According to r2SCAN ΔSCF on r2SCAN+rVV10 geometries, a surface Zn atom (bonded to 4 O; 1.3 Å below the adsorbate-free surface's top heavy atom; one of 2 alike) beside reacted EtOH (split into C2H5O (on Zn) and H (on O)) on hydroxylated w-ZnO(0001) with a bridging OH coverage of 5.6 nm⁻² (adsorbed at a surface density of 0.92 × 10¹⁴ per cm²) (remark: the slab has an unscreened polarization field; the slab's own field lowers the top's lines by roughly 0.2 eV against the substrate's; other products may be lower) has a zinc 2p3/2 core-electron binding energy shift (ΔCEBE) from the same level in the substrate of 0.63 eV and an initial-state term of ΔEB(Zn 2p3/2) relative to the substrate line of 0.43 eV.

According to HSE06 ΔSCF on r2SCAN+rVV10 geometries, a surface Zn atom (bonded to 3 O, and to O of the adsorbate; 1.6 Å below the adsorbate-free surface's top heavy atom) beside reacted HCOOH (split into CHO2 (on In and Zn) and H (on O)) on bare non-crystalline InGaZnO₄ (adsorbed at a surface density of 0.86 × 10¹⁴ per cm²) (remark: its lab check passed, but had no case like this; one small patch, and a learned potential made the glass; other products may be lower) has a zinc 2p3/2 core-electron binding energy shift (ΔCEBE) from the same level in the substrate of 0.50 eV.